DFT results

We ran r²SCAN on Co3Ir [Pmmm] and found that its cobalt 3d density of states at the Fermi energy per eV per cobalt atom is 0.68 and its iridium 5d density of states at the Fermi energy per eV per iridium atom is 0.57.

We ran r²SCAN on Fe2CoRh6 [Fmmm] and found that its nearest-neighbour bond length d(Fe–Rh) is 2.56 Å and its nearest-neighbour bond length d(Co–Rh) is 2.60 Å.

We ran r²SCAN on Pr2Zr2O7 [Fd-3m] and found that its splitting of the top two valence bands is 0.00 eV.

We ran r²SCAN on La2Pd3ZnSi4 [P-4m2] and found that its G is 57.8 GPa, its Young's modulus is 150 GPa, its lateral contraction ratio ν is 0.29, its theoretical density is 7.00 g/cc, its bulk modulus is 121 GPa and its universal elastic anisotropy index is 0.34.

We ran r²SCAN on Co2IrPd [P4/mmm] and found that its saturation magnetization is 1.21 T and its spin polarization at EF is -50 %.

When ErCoSi2 [Cmcm] is calculated with r²SCAN, the erbium 5d density of states at the Fermi energy per eV per erbium atom is 0.47, the cobalt 3d density of states at the Fermi energy per eV per cobalt atom is 0.66 and the silicon 3p density of states at the Fermi energy per eV per silicon atom is 0.20.

When Bi3TiNbO9 [P21] is calculated with r²SCAN, the bulk modulus K is 74 GPa.

When YAu3Zn2 [P63/mmc] is calculated with r²SCAN, the nearest-neighbour bond length d(Au–Zn) is 2.66 Å and the nearest-neighbour bond length d(Y–Au) is 3.00 Å.